Calculated properties

Task: estimate the PBEsol result for tetragonal LaMnPb in P4/nmm (remark: not the ground state).
Answer: density of states within about 0.2 eV of the Fermi level 0.934 states/eV per atom, spin polarisation near the Fermi level -38.32 %, shear modulus (Hill average) 19.52 GPa, Young's modulus (Hill average) 52.89 GPa, elastic constant C11 107.1 GPa and elastic constant C12 36.14 GPa

Q: What does r2SCAN give for monoclinic ZrTiTa₄Mo₆ in C2/m?
A: The volume is 17 Å³ per atom.

Task: estimate the PET-OMAD-S (machine-learned potential) result for tetragonal HfPtPdCu in I4̄m2 (remark: without LO-TO splitting).
Answer: top optical phonon 181 cm⁻¹

Q: What does MS-B86bl give for MnFeIrSn in Pmmm?
A: The energy of formation is -0.1 eV per atom.

Q: What does r2SCAN-L give for orthorhombic In₂Ga₂N₃As in Pmm2 (+3.6% biaxial strain in the (010) plane)?
A: The density of states within about 0.2 eV of the Fermi level is 0.137 states/eV per atom.

Task: estimate the SevenNet-0 (machine-learned potential) result for trigonal RbNaPtF₆ in P312.
Answer: elastic constant C44 9.02 GPa, Poisson's ratio (Hill average) 0.322, longitudinal speed of sound in a polycrystal 2.777 km/s, transverse speed of sound in a polycrystal 1.424 km/s and elastic Debye temperature 177.2 K

Q: What does PBEsol give for trigonal BaLaNi₂Bi₂ in P3̄m1?
A: The elastic constant C33 is 70.84 GPa, the elastic constant C44 is 30.69 GPa, the Poisson's ratio (Hill average) is 0.348, the longitudinal speed of sound in a polycrystal is 3.263 km/s, the transverse speed of sound in a polycrystal is 1.575 km/s and the elastic Debye temperature is 177.0 K.

Task: estimate the SCAN result for orthorhombic VRuIr₂O₈ in Immm.
Answer: net moment 0.1 μB per atom

Q: What does mBEEF give for orthorhombic TaCoNiCu in Pmmm (on the lattice of TaRuNiCu)?
A: The net moment is 0.2 μB per atom.

Q: What does MACE-MPA-0+D3(BJ) (machine-learned potential) give for rhombohedral CaSc₂ZrO₆ in R3?
A: The energy of formation is -3.6 eV per atom.

Q: What does r2SCAN give for BaCaAu2Ag2 in P-3m1 (at 2 GPa)?
A: The change in volume is -3.632 %.

Q: What does PET-OMat-S+D3(BJ) (machine-learned potential) give for orthorhombic AlBNAs in Amm2?
A: The volume is 16 Å³ per atom.

Q: What does MACE-MPA-0 (machine-learned potential) give for orthorhombic GaAl₂N₃ in Immm (+0.75% biaxial strain in the (010) plane)?
A: The volume is 9 Å³ per atom.

Q: What does r2SCAN+SOC give for Ta2Al in Fmmm (on the lattice of Mo2Al)?
A: The density of states within about 0.2 eV of the Fermi level is 0.717 states/eV per atom and the mean Fermi velocity is 4.530 10⁵ m/s.

Task: estimate the PET-OMAD-S (machine-learned potential) result for Ge2Sn in I-4m2.
Answer: mean lattice thermal conductivity at 300 K 14.16 W/(m K), lattice thermal conductivity across the c axis at 300 K 15.59 W/(m K), lattice thermal conductivity along the c axis at 300 K 11.30 W/(m K) and mean lattice thermal conductivity at 300 K with a single isotope of each element 15.02 W/(m K)

Task: estimate the r2SCAN result for orthorhombic La₂NiSn₃ in Pmm2.
Answer: density 7.064 g/cm³, mean distance to the nearest neighbour 2.792 Å, lattice constant a 4.482 Å, lattice constant b 4.626 Å, lattice constant c 7.852 Å and mean distance from the Sn site to its 3 nearest neighbours 2.719 Å

Task: estimate the SevenNet-l3i5 (machine-learned potential) result for cubic ScIr₂Ga in Fm3̄m (-2% biaxial strain in the (110) plane).
Answer: volume 15 Å³ per atom

Task: estimate the HSEsol result for orthorhombic Ag₃CuPd₂Sn₂ in Amm2.
Answer: calculated band gap 0.0 eV

Q: What does PBEsol give for orthorhombic InTaO₄ in Cmmm (-1% uniaxial strain along [100])?
A: The lowest optical phonon at the zone centre (negative if imaginary) is 25.91 cm⁻¹, the mean lattice thermal conductivity at 300 K is 9.896 W/(m K) and the mean lattice thermal conductivity at 300 K with a single isotope of each element is 9.903 W/(m K).

Task: estimate the HSE06 result for tetragonal K₂Na₂SeTe in P4mm.
Answer: calculated band gap 2.8 eV

Task: estimate the PBEsol result for monoclinic VCrTi₂Ta₂C₆ in C2 (remark: doubtful: it relaxed to a cell whose proportions differ from the given one's by over 8%).
Answer: volume 10 Å³ per atom

Task: estimate the PBEsol result for LiRhSe2 in R-3m.
Answer: volume 18 Å³ per atom

Task: estimate the r2SCAN result for triclinic K₆B₂AsP₃ in P1 (remark: without LO-TO splitting).
Answer: top optical phonon 1127 cm⁻¹

Q: What does SevenNet-0 (machine-learned potential) give for cubic GdMnCo₄ in F4̄3m (remark: not the ground state)?
A: The shear modulus (Hill average) is 30.40 GPa, the Young's modulus (Hill average) is 83.93 GPa, the elastic constant C11 is 145.0 GPa, the elastic constant C12 is 103.0 GPa, the elastic constant C44 is 38.91 GPa and the Poisson's ratio (Hill average) is 0.380.